Simulation summary

WMoSe2Te2 [#25], Sb substitutional on Te (next to 3 W), 1-in-8 replacement
functional: r2SCAN+D3(BJ)
substitution energy: 1.37 eV

IrRh2Pt [P4/mmm], (110) surface, 3.8 Å film
functional: DFT (r2SCAN)
work function: 5.57 eV

(010)-oriented InAl4P2As3 surface [#8], 6.0 Å thick film
functional: DFT (r2SCAN)
surface energy: 0.90 J/m²

Y6CSe3S2 [#12]
functional: PET-MAD-S 1.6 (machine-learned potential)
formation energy: -1.97 eV per atom

Cs6Na2Pb7Sb [#1], distant dopant pair
functional: hybrid DFT (HSE06)
computed widest gap near the Fermi level: 0.320 eV
computed gap between filled and empty levels: 0.000 eV

MgNiO3 [#148]
functional: DFT-PBEsol
remark: doubtful
mean electron effective mass: 4.07 electron masses

CaMgLa4Se2S4 [#6]
functional: DFT-PBEsol
volume: 24.0 Å³ per atom

Au4In7Bi [P-43m], neutral Au interstitial, 24-atom cell
functional: r2SCAN+rVV10
density of states within about 0.4 eV of the Fermi level: 0.329 states/eV per atom

(100)-oriented ScInZnSe3 surface [#11], 14.6 Å thick film
functional: DFT-PBEsol
computed band gap: 0.84 eV

gallium tantalate [#109]
functional: hybrid DFT (HSE06)
volume: 10.8 Å³ per atom

In8Si3GeO4 [#5]
functional: DFT-PBEsol
formation energy: -0.42 eV per atom

ordered In0.125Ga0.875Sb [#25], neutral antisite In on the Ga sublattice (site 3 of 5), periodic cell with 32 atoms
functional: DFT-PBEsol
mean outward shift of the defect site's first shell of neighbours: 0.122 Å
largest shift of a host atom: 0.126 Å

Sr2TeH2 [#139], I substitutional on Te, 1-in-9 replacement
functional: DFT (r2SCAN)
substitution energy: 0.96 eV

(100)-oriented KAuCl2 surface [#12], 8.1 Å thick film
functional: DFT (r2SCAN)
computed band gap: 4.13 eV

Ti3Ru2 [#123]
functional: DFT (r2SCAN)
density of states within about 0.2 eV of the Fermi level: 0.568 states/eV per atom

Lu2MnSe4 [#141], Hf substitutional on Lu, 1-in-8 replacement
functional: hybrid DFT (HSE06)
remark: doubtful: it includes the strain energy of another functional's geometry
substitution energy: 2.18 eV

InBiTe2 [R3m], (11-20) surface, 8.8 Å film
functional: HISS
computed smallest direct gap: 1.395 eV

(100)-oriented K3OBr surface [#127], 10.9 Å thick film
functional: DFT (r2SCAN)
surface energy: 0.30 J/m²

MnIn2SnO6 [#148], neutral missing In atom, periodic cell with 30 atoms
functional: DFT-PBEsol
remark: not the ground state
density of states within about 0.4 eV of the Fermi level: 0.103 states/eV per atom
spin polarisation near the Fermi level: 89.79 %
net spin moment of the cell: 11.96 μB
largest spin moment on one atom: 4.292 μB

HfZr3Au2 [P4mm], (110) surface, 4.6 Å film
functional: MGGAC
computed band gap: 0.00 eV

IrW3O8 [#71]
functional: OFR2
density of states within about 0.4 eV of the Fermi level: 0.487 states/eV per atom

Ba2IrPtGe [P4/nmm], Ga substituting for Ge, 12.5% Ga
functional: DFT (r2SCAN)
lattice constant a: 4.350 Å
lattice constant c: 15.22 Å
mean distance from the doped site to its 4 nearest neighbours: 2.536 Å
change in volume per atom: 0.173 %

ordered Ge0.75Si0.25 [#11], As substitutional on Ge (site 4 of 6), 1-in-24 replacement
functional: hybrid DFT (HSE06)
computed widest gap near the Fermi level: 0.395 eV
computed gap between filled and empty levels: 0.000 eV

tetragonal rutile tin dioxide
functional: Hartree-Fock
computed widest gap near the Fermi level: 12.58 eV
computed gap between filled and empty levels: 12.58 eV
measured: band gap 3.6 eV (bulk)